{"formula": "bare Cu(111)", "case": "reaction Hf(OtBu)4 → Hf(OtBu)3* + OtBu* (Hf(OtBu)4 = tetrakis(tert-butoxo)hafnium) at a full inhibitor layer of acetylacetone (enol) (bound by Hacac → C5H7O2* + ½ H2; 2.7 per nm²), less one molecule per cell,, 1.48 nm² cell, gas at 10 Pa", "xc": "transition-state theory on rev-vdW-DF2//r2SCAN+rVV10", "remark": "not checked against measurements; a product has no bond to the surface, and might desorb; an unconfirmed saddle; includes a rearrangement of the surface; the inhibitors move aside, over an unknown barrier; with estimated vibrations", "log10 of the backward rate constant (s⁻¹) at 250 °C": -4.7}
{"formula": "bare TiN(100)", "case": "reaction Mo(NtBu)2(NMe2)2 → Mo(NtBu)2(NMe2)* + NMe2* (Mo(NtBu)2(NMe2)2 = bis(tert-butylimido)bis(dimethylamido)molybdenum) at a full inhibitor layer of pyridine (bound by pyridine → C5H4N* + ½ H2; 4.5 per nm²), less one molecule per cell,, 1.78 nm² cell, gas at 10 Pa", "xc": "transition-state theory on r2SCAN+rVV10", "remark": "not checked against measurements; a product has no bond to the surface, and might desorb; from a constrained structure, not a true saddle; with estimated vibrations", "log10 of the backward rate constant (s⁻¹) at 250 °C": 9.3}
{"formula": "amorphous Al2O3 with 7.2 OH per nm²", "case": "reaction C5HF6O2* + H2 → Hhfac + H* at a full inhibitor layer of hexafluoroacetylacetone (enol) (bound by Hhfac + OH* → C5HO2F6* + H2O; 2.7 per nm²), 1.11 nm² cell, gas at 10 Pa", "xc": "transition-state theory on ωB97M-V//r2SCAN+rVV10", "remark": "r2SCAN+rVV10 missed its lab check on layers' densities and losses; one patch of a glass that a learned potential made; the slab has a lower form", "log10 of the backward rate constant (s⁻¹) at 250 °C": 12.1, "lg of the reactive collision probability at the surface at 250 °C": -21.0}
{"formula": "bare W(110) surface", "case": "reaction MoCl5 → MoCl5* (between the inhibitors) at a full inhibitor layer of ethanol (bound by EtOH → C2H5O* + ½ H2; 6.7 per nm²), less one molecule per cell,, supercell area 1.48 nm², p_gas = 10 Pa", "xc": "transition-state theory on optB88-vdW//r2SCAN+rVV10", "remark": "not checked against measurements; each molecule is taken to wait as the bound ion; from a constrained structure, not a true saddle; the inhibitors move aside, over an unknown barrier; the reference layer relaxed to a lower form; the top may be a constrained point on the way into the layer; with estimated vibrations", "log10 of the backward rate constant (s⁻¹) at 400 °C": -3.6, "lg of the reactive collision probability at the surface at 400 °C": 0.0}
{"formula": "hydroxylated m-ZrO₂(1̄11) slab carrying 4.5 bridging OH per nm²", "case": "reaction HfCpCl3 → Hf(C5H5)Cl2* + Cl* (HfCpCl3 = trichloro(cyclopentadienyl)hafnium), supercell area 1.33 nm², p_gas = 10 Pa", "xc": "transition-state theory on HSE06-D3(BJ)//r2SCAN+rVV10", "remark": "r2SCAN+rVV10 missed its lab check on sticking probabilities", "log10 of the backward rate constant (s⁻¹) at 250 °C": 2.8}
{"formula": "hydroxylated hexagonal La₂O₃(0001) (10.0 OH/nm²)", "case": "reaction O-H* + HfCl4 → O-HfCl3* + HCl, supercell area 1.20 nm², p_gas = 10 Pa", "xc": "transition-state theory on r2SCAN+rVV10", "remark": "this method missed its lab check on sticking probabilities; a higher saddle may lie on the way; other bonds change too; the saddle may be that of another motion; the slab has a lower form; the surface has many forms, and lower ones may exist; with estimated vibrations", "log10 of the backward rate constant (s⁻¹) at 250 °C": 10.4, "lg of the reactive collision probability at the surface at 250 °C": 0.0}
{"formula": "a-HfO₂ (6.7 OH/nm²)", "case": "reaction Hf(NMe2)4 → HfC8H24N4(H)* (in which the surface's O-H bond parts, with what it took from the surface in brackets; Hf(NMe2)4 = tetrakis(dimethylamido)hafnium) at a full inhibitor layer of benzenethiol (bound by PhSH + OH* → C6H5S* + H2O; 4.2 per nm²), supercell area 1.19 nm², p_gas = 10 Pa", "xc": "transition-state theory on rev-vdW-DF2//r2SCAN+rVV10", "remark": "not checked against measurements; a product has no bond to the surface, and might desorb; an unconfirmed saddle; one patch of a glass that a learned potential made; other bonds change too; with estimated vibrations", "log10 of the backward rate constant (s⁻¹) at 250 °C": -1.9}
{"formula": "a-SiO₂ (4.1 OH/nm²)", "case": "reaction O-H* + Mo(PhEt)2 → O-Mo(PhEt)(PhEt·H)* (Mo(PhEt)2 = bis(ethylbenzene)molybdenum) at a full inhibitor layer of trimethoxy(propyl)silane (bound by Si(nPr)(OMe)3 + H* → SiC5H13O2* + CH4O; 2.8 per nm²), less one molecule per cell,, supercell area 1.45 nm², p_gas = 10 Pa", "xc": "transition-state theory on r2SCAN+rVV10", "remark": "not checked against measurements; a spectator ligand has slipped on or left its metal; an unconfirmed saddle; one patch of a glass that a learned potential made; the slab has a lower form; with estimated vibrations", "log10 of the backward rate constant (s⁻¹) at 250 °C": 9.0}
{"formula": "Co native oxide surface model: wurtzite CoO(0001), 5.7 OH/nm², all bridging", "case": "reaction MoCl5 → MoCl4* + Cl* at a full inhibitor layer of acetylacetone (enol) (bound by Hacac + OH* → C5H7O2* + H2O; 2.8 per nm²), supercell area 1.40 nm², p_gas = 10 Pa", "xc": "transition-state theory on HSE06-D3(BJ)//r2SCAN+rVV10", "remark": "not checked against measurements; a higher saddle may lie on the way; from a constrained structure, not a true saddle; its electronic state is in doubt; other bonds change too; with estimated vibrations", "log10 of the backward rate constant (s⁻¹) at 400 °C": 11.1}
{"formula": "bare Ru(0001)", "case": "reaction TiCl4 → TiCl3* + Cl* at a full inhibitor layer of acetylacetone (enol) (bound by Hacac → C5H7O2* + ½ H2; 2.5 per nm²), less one molecule per cell,, 1.57 nm² cell, gas at 10 Pa", "xc": "transition-state theory on rev-vdW-DF2//r2SCAN+rVV10", "remark": "not checked against measurements; from a constrained structure, not a true saddle; other bonds change too; with estimated vibrations", "log10 of the backward rate constant (s⁻¹) at 250 °C": 12.3, "lg of the reactive collision probability at the surface at 250 °C": -0.4}
{"formula": "amorphous Si₃N₄ surface with 4.3 NH₂ nm⁻² and 4.3 NH nm⁻²", "case": "reaction [C2H3O2]* + Hf(MeCp)2Me2 → Me* + [C2H3O2]Hf(MeCp)2Me (Hf(MeCp)2Me2 = dimethylbis(methylcyclopentadienyl)hafnium) at a full inhibitor layer of acetic acid (bound by AcOH + NH2* → C2H3O2* + NH3; 4.3 per nm²), less one molecule per cell,, supercell area 1.16 nm², p_gas = 10 Pa", "xc": "transition-state theory on r2SCAN+rVV10", "remark": "not checked against measurements; from a constrained structure, not a true saddle; its edge-sharing tetrahedra may be unusually reactive; one patch of a glass that a learned potential made; the slab has a lower form; with estimated vibrations", "log10 of the backward rate constant (s⁻¹) at 250 °C": -10.3, "lg of the reactive collision probability at the surface at 250 °C": -15.0}
{"formula": "amorphous MoO₃ with 4.1 OH/nm² (model of the native oxide on Mo)", "case": "reaction MoF6 → MoF5* + F* (with one of the surface's OH pulled off it and onto the Mo, so that the unit has no bond to the surface), supercell area 1.46 nm², p_gas = 10 Pa", "xc": "transition-state theory on HSE06-D3(BJ)//r2SCAN+rVV10", "remark": "r2SCAN+rVV10 missed its lab check on sticking probabilities; a product has no bond to the surface, and might desorb; from a constrained structure, not a true saddle; one patch of a glass that a learned potential made; with estimated vibrations", "log10 of the backward rate constant (s⁻¹) at 250 °C": 4.1}
{"formula": "amorphous WO3 with 4.1 OH per nm² (a model of tungsten's native oxide)", "case": "reaction [C4H9S]* + MoCl5 → Cl* + [C4H9S]MoCl4 at a full inhibitor layer of butanethiol (bound by BuSH + OH* → C4H9S* + H2O; 4.1 per nm²), 1.46 nm² cell, gas at 10 Pa", "xc": "transition-state theory on r2SCAN+rVV10", "remark": "not checked against measurements; a lower path may exist; a structure isn't fully relaxed; an unconfirmed saddle; one patch of a glass that a learned potential made; other bonds change too; with estimated vibrations", "log10 of the backward rate constant (s⁻¹) at 400 °C": 9.1}
{"formula": "Cu2O(100) with 5.6 bridging OH per nm² (a model of copper's native oxide)", "case": "reaction HfCl4 → HfCl3* + Cl* at a full inhibitor layer of (dimethylamino)trimethylsilane (bound by SiMe3(NMe2) + H* → SiC3H9* + C2H7N; 2.8 per nm²), 1.43 nm² cell, gas at 10 Pa", "xc": "transition-state theory on rev-vdW-DF2//r2SCAN+rVV10", "remark": "not checked against measurements; a product has no bond to the surface, and might desorb; a surface atom is drawn up, over an unknown barrier; with estimated vibrations", "log10 of the backward rate constant (s⁻¹) at 250 °C": -7.8}
{"formula": "bare Mo(110) surface", "case": "reaction [CH3S]* + Mo(CO)6 → [CH3S]Mo(CO)5* + CO at a full inhibitor layer of methanethiol (bound by MeSH → CH3S* + ½ H2; 7.8 per nm²), supercell area 1.54 nm², p_gas = 10 Pa", "xc": "transition-state theory on optB88-vdW//r2SCAN+rVV10", "remark": "not checked against measurements; a product has no bond to the surface, and might desorb; from a constrained structure, not a true saddle; with estimated vibrations", "log10 of the backward rate constant (s⁻¹) at 250 °C": 3.3}
{"formula": "bare TiSi₂(001) in the C54 phase", "case": "reaction [C2H3O2]* + Ru(tmm)(CO)3 → [C2H3O2]Ru(tmm)(CO)2* + CO (Ru(tmm)(CO)3 = tricarbonyl(trimethylenemethane)ruthenium) at a full inhibitor layer of acetic acid (bound by AcOH → C2H3O2* + H*; 3.2 per nm²), less one molecule per cell,, supercell area 1.57 nm², p_gas = 10 Pa", "xc": "transition-state theory on rev-vdW-DF2//r2SCAN+rVV10", "remark": "not checked against measurements; an unconfirmed saddle; the slab has a lower form; with estimated vibrations", "log10 of the backward rate constant (s⁻¹) at 250 °C": 12.4, "lg of the reactive collision probability at the surface at 250 °C": -12.9}